DFT results

Sc3Zn4Al2 (C2/m), (010) surface, 4.3 Å film / PET-OMAD-S (machine-learned potential) (remark: doubtful: the cells may differ in a second way, such as a distortion that only some of them made, so their differences needn't come from the stated change) / γ<sub>surf</sub> 1.4 J/m²
cubic TiNb<sub>2</sub>Mo (F-43m, no. 216), (110) slab, slab thickness = 4.5 Å / PET-OMat-S (machine-learned potential) / γ<sub>surf</sub> 1.9 J/m²
monoclinic SrRh<sub>2</sub>As<sub>2</sub> (P2<sub>1</sub>/c, no. 14), (110) slab, slab thickness = 7.8 Å / GGA-PBEsol / γ<sub>surf</sub> 0.8 J/m²
ZrNiSi2 (Cmcm), (100) surface, 9.2 Å film / GGA-PBEsol / γ<sub>surf</sub> 2.0 J/m²
monoclinic InGaBi<sub>2</sub> (C2/m, no. 12), (110) slab, slab thickness = 4.3 Å / r2SCAN meta-GGA (remark: doubtful: it includes the strain energy of another functional's geometry) / γ<sub>surf</sub> 0.2 J/m²
tetragonal CaCu<sub>8</sub>As<sub>4</sub> (I4/m, no. 87), (101) slab, slab thickness = 3.6 Å / optPBE-vdW (remark: doubtful: it includes the strain energy of another functional's geometry) / γ<sub>surf</sub> 0.9 J/m²
orthorhombic MnPt<sub>6</sub>Zn<sub>5</sub> (Cmmm, no. 65), (010) slab, slab thickness = 12.0 Å / MACE-MPA-0 (machine-learned potential) (remark: not the ground state) / γ<sub>surf</sub> 1.4 J/m²
hexagonal MgCu<sub>3</sub>Zn<sub>2</sub> (P6<sub>3</sub>/mmc, no. 194), (10-10) slab, slab thickness = 10.8 Å / optPBE-vdW (remark: doubtful: it includes the strain energy of another functional's geometry) / γ<sub>surf</sub> 1.4 J/m²
tetragonal BeCN<sub>2</sub> (I-4m2, no. 119), (100) slab, slab thickness = 8.9 Å / r2SCAN+rVV10 / γ<sub>surf</sub> 0.7 J/m²
tetragonal UAs<sub>2</sub> (P4/nmm, no. 129), (100) slab, slab thickness = 3.9 Å / MACE-MPA-0 (machine-learned potential) / γ<sub>surf</sub> 1.0 J/m²
tetragonal Pt<sub>8</sub>Ni (I4/mmm, no. 139), (001) slab, slab thickness = 5.8 Å / r2SCAN meta-GGA / γ<sub>surf</sub> 2.1 J/m²
monoclinic Sc<sub>2</sub>Ni<sub>2</sub>Si (C2/c, no. 15), (010) slab, slab thickness = 5.0 Å / GGA-PBEsol / γ<sub>surf</sub> 1.9 J/m²
tetragonal Zr<sub>5</sub>Ru (P4/mmm, no. 123), (110) slab, slab thickness = 9.2 Å / PET-OMAD-S (machine-learned potential) / γ<sub>surf</sub> 1.5 J/m²
TiIrP (P-62m), (10-10) surface, 5.4 Å film / vdW-DF2 (remark: doubtful: it includes the strain energy of another functional's geometry) / γ<sub>surf</sub> 1.5 J/m²
monoclinic Ba<sub>3</sub>Sr (C2/m, no. 12), (100) slab, slab thickness = 12.2 Å / GGA-PBEsol / γ<sub>surf</sub> 0.4 J/m²
tetragonal HfTiCu (I4mm, no. 107), (110) slab, slab thickness = 10.7 Å / r2SCAN+D3(BJ)+SOC (remark: doubtful: it includes the strain energy of another functional's geometry) / γ<sub>surf</sub> 2.5 J/m²